Task: estimate the HSEsol result for a sheet of SnBr2 (P-3m1) (4 layers).
Answer: calculated smallest valence-to-conduction band gap at the same k-point 2.758 eV
As measured, bulk SnBr2 (Pnma) has a band gap of 3.4 eV.

Task: estimate the DFT-HSE06 result for a (11-20)-oriented surface of rhombohedral ordered Ba$_{0.5}$Sr$_{0.5}$Se$_{0.5}$Te$_{0.5}$ (R3m) (11.6 Å thick).
Answer: calculated smallest valence-to-conduction band gap at the same k-point 2.283 eV

Q: What does DFT-PBEsol give for a (101)-oriented surface of tetragonal Cs-Ga compound Cs$_{2}$Ga$_{3}$ (I4/mmm) (5.8 Å thick)?
A: The calculated smallest valence-to-conduction band gap at the same k-point is 0.551 eV.

Q: What does DFT-r2SCAN give for the (11-20) surface of HfTeH2 (R3m) (10.6 Å film)?
A: The calculated smallest valence-to-conduction band gap at the same k-point is 1.235 eV.

Q: What does HSE12 give for a (11-20)-oriented surface of rhombohedral potassium calcium bromide (R-3) (7.6 Å thick)?
A: The calculated smallest valence-to-conduction band gap at the same k-point is 5.840 eV.

Task: estimate the HSE06+D3 result for monoclinic Hf$_{4}$SnS$_{10}$ (hafnium tin sulfide) (C2/m).
Answer: calculated smallest valence-to-conduction band gap at the same k-point 2.133 eV

Task: estimate the HSE12 result for a sheet of triclinic LiCN$_{4}$H$_{2}$O (P-1) (1L nanosheet).
Answer: calculated smallest valence-to-conduction band gap at the same k-point 5.962 eV

Q: What does DFT-HSE06 give for a (010)-oriented surface of orthorhombic ordered Ga$_{0.4}$Al$_{0.6}$P$_{0.8}$As$_{0.2}$ (Imm2) (7.8 Å thick)?
A: The calculated smallest valence-to-conduction band gap at the same k-point is 2.499 eV.

Task: estimate the r2SCAN+rVV10 result for a (001)-oriented surface of orthorhombic SnGe$_{2}$ (tin germanide) (Imma) (6.0-Å-thick slab passivated with hydrogen).
Answer: calculated smallest valence-to-conduction band gap at the same k-point 0.962 eV

Task: estimate the DFT-HSE06 result for a (001)-oriented surface of monoclinic strontium zirconate (C2/c) (8.3 Å thick).
Answer: calculated smallest valence-to-conduction band gap at the same k-point 5.063 eV

Q: What does HSE12 give for CoI3 (C2/m)?
A: The calculated smallest valence-to-conduction band gap at the same k-point is 2.010 eV.

Q: What does HSE12 give for the (101) surface of RbCaCl3 (P4/mbm) (6.5 Å film)?
A: The calculated smallest valence-to-conduction band gap at the same k-point is 5.982 eV.